DFT results

Formula & Case & Functional & Remark & Result \\
\hline
2H-tungsten(IV) selenide & (H_i + Cl_Se) complex, 2H polytype, at the measured lattice, charge 0, atom: Se with 3 W at 2.50 to 2.54 Å, 3.8 Å from the defect & r2SCAN ΔSCF & such values missed their lab check, which had only other elements & Se 3d XPS chemical shift relative to the defect-free host -0.12 eV; initial-state term of ΔE_B(Se 3d) (defective minus perfect crystal) -0.11 eV; core-hole screening component of the selenium 3d XPS chemical shift vs. the defect-free crystal -0.01 eV \\
elemental silicon (Si) & (Sn_Si + Se_Si) complex, charge +2, atom: Se with 3 Si at 2.48 Å and 1 Sn at 2.74 Å, part of the defect & PBEsol ΔSCF on r2SCAN geometries & such values missed their lab check, which had only other elements; one k-point can split like atoms by about 0.3 eV; less sure, as charge may have moved towards the hole & Se 3d XPS chemical shift vs. Se on the Si site (q = 0) 1.06 eV \\
a-HfO2 on monolayer WSe2 & Se atom (bonded to 3 W at 2.51 to 2.53 Å and 1 Hf at 3.33 Å; 1.6 Å into the monolayer WSe2 from the interface) in a stack & HSE06 ΔSCF on HSE06+D3(BJ) geometries & atoms' shifts narrowly missed their lab check; one small model of the interface & core-level Se 3d binding-energy shift (relative to the mean line inside the monolayer WSe2) 0.22 eV \\